Computed values

A neutral sulfur-site vacancy (next to 4 Ni) in rhombohedral AgNi6S8 (space group R-3, no. 148) (supercell size: 30 atoms) was studied in DFT (r2SCAN), where its mean outward displacement of first-shell atoms from the defect site equals 0.078 Å and its largest displacement of a host atom equals 2.506 Å.
Within DFT (r2SCAN), a neutral aluminum-site vacancy (site 2 of 4) in monoclinic Al4InSc3N8 (space group Cm, no. 8) (supercell size: 32 atoms) is found to have a mean outward displacement of first-shell atoms from the defect site of 0.130 Å and a largest displacement of a host atom of 0.169 Å.
Within DFT (r2SCAN), a neutral Sc vacancy (site 1 of 2) in Sc3ZrGa12 (space group P4/mmm) (32-atom cell) is found to have a mean outward displacement of first-shell atoms from the defect site of -0.079 Å and a largest displacement of a host atom of 0.121 Å.
Neutral molybdenum on the hafnium site in cubic IrMoZrHf (space group F-43m, no. 216) (supercell size: 32 atoms) was studied in DFT (r2SCAN), where its mean outward displacement of first-shell atoms from the defect site equals -0.058 Å and its largest displacement of a host atom equals 0.122 Å.
Neutral rhodium on the lanthanum site in rhombohedral AuRh3La2 (space group R-3m, no. 166) (supercell size: 24 atoms) was studied in DFT (r2SCAN), where its mean outward displacement of first-shell atoms from the defect site equals -0.082 Å and its largest displacement of a host atom equals 0.695 Å.
Within DFT (r2SCAN), neutral magnesium on the scandium site in tetragonal Pd6ScMg (space group P4/mmm, no. 123) (supercell size: 32 atoms) is found to have a mean outward displacement of first-shell atoms from the defect site of -0.008 Å and a largest displacement of a host atom of 0.009 Å.
Within DFT (r2SCAN), a neutral nitrogen-site vacancy (site 2 of 2) in hexagonal InSc4N3 (space group P63/mmc, no. 194) (supercell size: 48 atoms) is found to have a mean outward displacement of first-shell atoms from the defect site of 0.087 Å and a largest displacement of a host atom of 0.101 Å.
A neutral manganese-site vacancy in rhombohedral AlFeRuMn (space group R3m, no. 160) (supercell size: 32 atoms) was studied in DFT-PBEsol, where its mean outward displacement of first-shell atoms from the defect site equals -0.023 Å and its largest displacement of a host atom equals 0.072 Å.